Simulation summary

r2SCAN on r2SCAN+rVV10 geometries run on a-SiO2 (4.1 OH/nm²), surface O atom (bonded to Si; accepting an H bond from N, accepting an H bond from O; 0.4 Å below the adsorbate-free surface's top heavy atom) beside reacted trimethyl(pyrrolidino)silane (turned into C7H18NSi (with H from the slab, with no bond to the surface)), areal coverage of 0.69 per square nanometer (remark: one small patch, and a learned potential made the glass; the surface is metastable, as it has a lower form; other products may be lower) finished: ground-state q_Bader(O) = -1.52 e, Bader charge on O in the core-hole state, including the charge of the hole = -0.85 e